Simulation summary

hydroxylated h-La2O3(0001) with 10.0 OH nm⁻², surface O atom (bonded to H and 2 La, and to Si of the adsorbate; donating an H bond to Cl; 0.3 Å above the adsorbate-free surface's top heavy atom; one of 2 alike) beside reacted SiH2Cl2 (split into SiH2 (on O) and 2 × Cl (on La)), at a coverage of 0.83/nm² by r²SCAN ΔSCF on r²SCAN+rVV10 geometries (remark: its lab check passed, but had no case like this; one of several forms of this termination; the surface is metastable, as it has a lower form; the substrate's O line converged slowly; other products may be lower) -> O 1s initial-state shift vs. the substrate line 2.86 eV
hydroxyl-terminated monoclinic HfO2 (-111) (terminal OH: 2.3 nm⁻², bridging OH: 2.3 nm⁻², H2O: 2.3 nm⁻²), surface Hf atom (bonded to 6 O, and to F of the adsorbate; 2.4 Å below the adsorbate-free surface's top heavy atom) beside reacted HF (split into F (on Hf) and H (on O)), at a coverage of 0.76/nm² by r²SCAN ΔSCF on r²SCAN+rVV10 geometries (remark: its lab check passed, but had no case like this; its calibration, in a metal, may not carry over; other products may be lower; less sure for a transition metal in a compound) -> Hf 4f7/2 binding energy (referenced to the vacuum level of the adsorbate-free surface, calibrated to one measured line) 21.07 eV
initially bare GaN(10-10), after adsorbing 8.1 H per nm², removal of one surface atom as NH3(g), 0.99 nm² cell by rev-vdW-DF2//r²SCAN+rVV10 (remark: not checked against measurements; an upper bound) -> removal energy at the easiest site found, with any ligands taken from the surface 3.27 eV
Pt(111)-(2×2) with 0.25 ML of O in fcc sites, Ru atom (in C10H9Ru; bonded to 10 C, and to Pt of the surface) of the adsorbed product of the step RuCp2 → C10H9Ru* + H* (RuCp2 dissociates at a C-H bond of a ring), at a coverage of 0.94/nm² by r²SCAN ΔSCF on r²SCAN+rVV10 geometries (remark: its lab check passed, but had no case like this; the program warned about the relaxation's electronic state; its calibration, in a metal, may not carry over; the product may have lower forms; less sure for a transition metal in a compound) -> Ru 3d5/2 binding energy (referenced to the Fermi level, calibrated to one measured line) 280.52 eV
TiN(111)/orthorhombic Hf0.5Zr0.5O2/TiN(111) stack, Ti atom (bonded to 2 O at 1.97 to 2.16 Å, 2 N at 1.99 to 2.05 Å and 1 F at 2.22 Å; bonded to the added F; in the electrode's outer plane that the polarization points towards) at F on O's site (1.1 Å outside the electrode's outer plane that the polarization points towards) in a stack by LAK ΔSCF on r²SCAN geometries (remark: atoms' shifts narrowly missed their lab check; one small model of the interface; includes a wider rearrangement of the stack; atoms move off their sites; the stack's own moments are left out) -> Ti 2p core-level shift (CLS) referenced to the same atom in the defect-free cell -0.38 eV
a-In2O3, reaction In-O + H2 → In-H + H-O of one molecule with one In-O bond, one scissile bond of 2.13 Å picked for a low-energy TS, attacked In centre bearing 5 O, departing O bearing 4 In at 102°, 112° and 141° to the scissile bond by r²SCAN+rVV10 (remark: this method missed its lab check on reaction energies; a learned potential made the glass; other bonds change too; the search is unsure in glasses with a metal; reducing the cations instead may be far more favourable; includes a lasting rearrangement of the glass) -> product-state energy with the free molecule plus empty glass as the zero of energy (negative = more stable) 0.39 eV
excess chlorine atom in a-Ti42C17N41, in one cell, at the highest saddle of the easiest endless path, with nearby atoms Ti 2.21, Ti 2.30, Ti 2.33, C 2.36 Å away, without zero-point energy by r2SCAN (remark: not checked against measurements; a site's energy may be too low, if the glass itself settled; a most stable site has a host atom moved to another place, and a lower one may have been missed; an unconverged hop may be higher; for H in metallic glasses such barriers are mostly above the measured ones; a learned potential made the glass) -> activation barrier for diffusion 4.35 eV
Ga-Zn-O in the amorphous phase (Ga:Zn at. ratio 2:1), O atom (bonded to 2 Ga and 1 Zn; 2.40 Å from the defect) at an O vacancy (charge +2; the missing O was bonded to 2 Ga and 1 Zn; nearest metals Ga at 2.3 Å, Ga at 2.5 Å, Ga at 2.6 Å, Zn at 3.1 Å and Ga at 3.4 Å) by r2SCAN (remark: not checked against measurements; a learned potential made the glass; without the cell's charged background, about 0.2 eV higher per unit of positive charge; with the core hole its sign may differ) -> ΔE_B(O 1s, initial state) with respect to the pristine-film O average -0.10 eV, initial-state oxygen 1s core-electron binding energy minus that of the same atom without the defect 0.17 eV
Mo (Im-3m, cubic), W on one Mo site paired with F displaced from the center of a second, vacant Mo site, supercell size: 108 sites by PBEsol on rescaled r²SCAN geometries (remark: the same calculation in r2SCAN missed its lab check on indium's pairs in Cu and Ag; may include binding to the vacancy beside F) -> binding energy of the lowest-energy configuration found (positive = attractive) 0.008 eV
rutile SnO2 (P42/mnm, tetragonal), Au interstitial migration, path: the lowest for long-range travel along one line, charge +1 by r2SCAN (remark: not checked against measurements) -> minimum eigenvalue of ΔP_ij = P_ij(saddle) − ⟨P_ij(ground state)⟩, averaged over orientations, P being the elastic dipole tensor (positive for expansion) -4.2 eV, middle eigenvalue of ΔP = P_saddle − ⟨P_ground state⟩, with ⟨ ⟩ the average over orientations (positive for lattice expansion) -4.2 eV, maximum eigenvalue of the elastic dipole difference P_saddle − ⟨P_gs⟩, with ⟨ ⟩ the average over orientations (positive = expansive) -0.9 eV
neutral Si–O bond hydrolysis in Si(OH)2F–OSiH3 (SiO2 cluster model) in water, associative path, 1 extra explicit water, pure water by ωB97M-V/SMD//B3LYP-D4 (remark: this method missed its lab check) -> free energy of the pre-reaction complex with respect to the isolated reactants at 25 °C 8.4 kJ/mol, free energy of the Si–O bond-forming transition state TS1 relative to the isolated reactants at 25 °C 37.9 kJ/mol, Gibbs free energy at 25 °C of adduct intermediate Int1 referenced to the infinitely separated reactants 36.7 kJ/mol, free energy at 25 °C of the second activated complex (2 hydrogen transfers) relative to the sum of the individual reactant free energies 80.7 kJ/mol, ΔG of the product complex vs. separated reactants (25 °C) 26.2 kJ/mol
In-Ga-O in the amorphous phase (In:Ga at. ratio 1:1), Ga atom (bonded to 4 O at 1.83 to 1.87 Å), quenched, defect-free, sample ID 8 by r²SCAN with semicore states (remark: such values missed their lab check; a learned potential made the glass) -> ⁷¹Ga C_Q -18.8 MHz